Simulation summary

- LiAg$_{2}$AsTeS$_{3}$ (Pmn2$_{1}$, #31): r2SCAN mean atomic volume 24.1 Å^3/atom
- RbKNaAlH2F4 (P42/mmc): r2SCAN formation enthalpy -2.41 eV atom⁻¹
- Mg$_{2}$SnO$_{4}$ (P4$_{1}$22, #91): r2SCAN mean atomic volume 11.5 Å^3/atom
- Ag$_{3}$Cu$_{8}$AuO$_{6}$ (C2/m, #12): perturbation theory (r2SCAN+U) ε$_{inf}$ specified in the AMSET settings 6.9
- Cd$_{2}$AsI (Pmc2$_{1}$, #26): HSE06+D3 mean atomic volume 31.8 Å^3/atom
- SbOF (P21/c): r2SCAN+D4 bulk modulus 29 GPa
- Ca$_{2}$AgO$_{3}$ (P$\bar{1}$, #2): r2SCAN bulk modulus 99 GPa
- PdGe$_{2}$O$_{6}$ (P$\bar{3}$1m, #162): HSE06 mean atomic volume 9.5 Å^3/atom
- CaTe2 (Pa-3): HSE06 mean atomic volume 36.2 Å^3/atom
- PtCu$_{3}$Be$_{4}$ (I4/mmm, #139), (1 0 3)-oriented surface: r2SCAN surface energy 1.93 J m-2
- Mg9Ni16O32 (R3), temperature: 300: r2SCAN+U (remark: without scattering by spins) phonon thermal conductivity κ$_{ph}$ in the direction where it is highest, from the Boltzmann equation with r2SCAN+U at 300 K 7.53 W/mK, average κ$_{L}$ at 300 K without isotope scattering (r2SCAN+U, phonon BTE) 6.90 W/mK, κ$_{ph}$,a (300 K, r2SCAN+U BTE) 6.51 W/mK, b-axis lattice thermal conductivity κ$_{l}$ at T = 300 K from Boltzmann transport theory at the r²SCAN+U level 6.51 W/mK, r²SCAN+U Boltzmann transport lattice thermal conductivity κ$_{lat}$ along [001] at 300 K 7.53 W/mK
- Li3LuAt6 (P312), wavelength: 193: HSE06 with independent particles, at long wavelengths independent-particle refractive index n(λ → ∞) from the HSE06 band structure 2.23, static-limit birefringence Δn(0) at the HSE06 independent-particle level 0.003
- HfSnO4 (P21/c): HSE06 300 K lattice thermal conductivity (LTC) along a from the Peierls–Boltzmann equation using HSE06 12.15 W/mK, lattice thermal conductivity along the b axis at 300 K from the Boltzmann transport equation with HSE06 13.36 W/mK, BTE-predicted c-direction phonon thermal conductivity κ$_{ph}$ at 300 K in HSE06 10.48 W/mK, HSE06 BTE mean free path Λ$_{50}$ at 50% thermal conductivity accumulation at 300 K 84.6 nm, mean phonon thermal conductivity κ$_{ph}$ at 300 K for isotopically pure material (Boltzmann transport, HSE06) 12.12 W/mK, HSE06-BTE ratio of four-phonon to total scattering for heat-conducting modes at T = 300 K 2.6 %
- AgCuB$_{2}$Se$_{4}$ (P222$_{1}$, #17), temperature: 900, bands: hse06, carriers: electrons, doping: 19: perturbation theory (r2SCAN) ε$_{inf}$ specified in the AMSET settings 8.5
- Cs$_{4}$OF$_{2}$ (Cmmm, #65): r2SCAN+rVV10 pressure dependence of the mean index of refraction d⟨n⟩/dP 26.98 10⁻³ per GPa, maximum stress-optic constant C 46.99 per TPa, highest AO figure of merit for longitudinal acoustic waves 52.26 10⁻¹⁵ s³/kg, max. Brillouin FOM (n⁷p²/ρv) 636 10⁻⁹ m² s/kg
- Li$_{2}$In$_{3}$Ge$_{3}$ (Imm2, #44), start: r²SCAN: G0W0 from r2SCAN G0W0 electron lifetime at 2 eV 24.2 fs, inelastic mean free path of electrons at 2 eV from one-shot GW 13.8 nm, G0W0 hole lifetime at 2 eV 3.1 fs, G0W0 hole inelastic mean free path at 2 eV 1.7 nm, inelastic mean free path of electrons at 5 eV from one-shot GW 1.9 nm